At the r2SCAN meta-GGA level, a neutral Sr vacancy (site 3 of 3) in Sr3Ga3N5 (P-1) (44-atom cell) (remark: doubtful) shows a calculated maximum gap around the Fermi energy of 1.432 eV.
At the r2SCAN meta-GGA level, In substituting for Al (next to 1 Au and 3 Ge) in CaAuAl4Ge2 (R-3m) (1 in 16) shows a N(E) within ~0.4 eV of EF of 0.183 states/eV per atom.
According to HSE06+D3(BJ), a neutral Bi-on-Sb antisite (site 2 of 2) in Bi4Sb2SeTe8 (P3m1) (45-atom cell) has a calculated maximum gap around the Fermi energy of 0.649 eV and a calculated E_LUMO − E_HOMO of 0.649 eV.
At the DFT (PBEsol) level, the (11-20) surface plane of InAl3BAs5 (R3m) (3.9 Å slab) shows a γ_surf of 0.47 J/m2.